First-principles data

Calculations on ZrO₂:(Gd,Nb) in the polar Pca2₁ phase, on 6.25% and 6.25% of cation sites respectively (no applied stress, one SQS realization with cell contents Zr₂₈Gd₂Nb₂O₆₄) with r2SCAN+rVV10 (remark: not checked against measurements) yield a cell parameter a of 5.281 Å, a b-axis lattice constant of 5.075 Å and a lattice constant c of 5.097 Å.
Calculations on O vacancy with 2 added F atoms near the amorphous Al₂O₃/amorphous InGaZnO₄ interface (distance from interface 2 into the amorphous Al₂O₃: 1.4 Å) with HISS (remark: one site in one model; shallow levels aren't counted) yield a thermodynamically stable charge state for all Fermi levels in the gap of amorphous InGaZnO₄ of 0.00 e.
Calculations on electron-impact cracking of YCl₃ gas to YCl₂⁺ + Cl + 2e⁻ with r2SCAN-D4//ωB97X-D3(BJ) (remark: not checked against measurements) yield a 0 K thermochemical limit for the reaction of 11.84 eV.
Calculations on an O atom (neighbours In at 2.07 Å (which has 4 O), In at 2.15 Å (6 O), In at 2.20 Å (6 O); 2.83 Å from the defect) at an O vacancy (charge 0; the missing O was bonded to 2 In and 1 Ga; nearest metals Ga at 1.6 Å, In at 2.0 Å, In at 2.2 Å, Ga at 3.0 Å and In at 3.5 Å) in amorphous ternary oxide containing indium and gallium in a mole ratio of 3 to 1 (convolved with a 1 eV broadening function, energies calibrated on the observed peak of ZnO) with r2SCAN with a full core hole (remark: not checked against measurements; a learned potential made the glass) yield an O K-edge XANES peak height (absolute cross section, peak 1 of 3) of 1.10 Mb, an oxygen K-edge photoabsorption cross section at peak 2 of 3 of 0.48 Mb and an O K-edge XANES peak cross-section (peak 3 of 3) of 0.45 Mb.
With DD-r2SCAN, we obtain for interstitial B in monoclinic HfO2 (P21/c) (net spin 1 μB at charge +2 and 0 μB at charge +1, in a metastable form at charge +2) (remark: one charge is never the lowest (negative U); the host also self-traps holes; such barriers missed their lab check, and real ones can be far lower) a classical hole capture barrier at charge +1 from the configuration coordinate diagram of 0.88 eV and an E_b (Marcus), hole capture, q = +1 of 0.75 eV.
Calculations on gaseous TaI2 (name: tantalum diiodide) with PBE0-D3(BJ)//ωB97X-D3(BJ) (remark: not checked against measurements; a ground state's spin is unsure) yield a vertical ionisation energy (VIE) of 7.55 eV, an adiabatic ionisation potential (AIP) of 7.33 eV and an adiabatic electron affinity (AEA) of 1.65 eV.
Calculations on the reaction AlClI2* → AlClI* + I* on Al-terminated Al3Ti(110) with harmonic transition-state theory on r2SCAN+rVV10//rev-vdW-DF2 (remark: the same calculation in rev-vdW-DF2 missed its lab check on barriers) yield a log10 k_fwd (s⁻¹) at 200 °C of 11.8, a log10 k_fwd (s⁻¹) at 300 °C of 11.9, a log10 k_fwd (s⁻¹) at 400 °C of 12.0, a 300 °C reverse rate constant per site at unit coverages, log10(k/s⁻¹) of 11.6 and a log10 of the fraction of gas-phase collisions with the surface that lead to reaction at 300 °C of 0.0.
Calculations on ditantalum nitride (Ta₂N) (P3̄m1) (r2SCAN-optimized geometry) with LAK + Boltzmann transport with a constant relaxation time (remark: the same calculation in r2SCAN missed its lab check on Hall coefficients for a constant mean free path) yield an ordinary low-field Hall coefficient R_H for B ∥ a at 295 K (negative for electrons) of -1.42 ×10⁻¹⁰ m³/C, an ordinary Hall coefficient R_0 in the low-field limit (T = 295 K, H ∥ c, negative for electrons) of -1.64 ×10⁻¹⁰ m³/C and an orientation-averaged normal Hall coefficient at 295 K (low field, negative for n-type conduction) of -1.49 ×10⁻¹⁰ m³/C.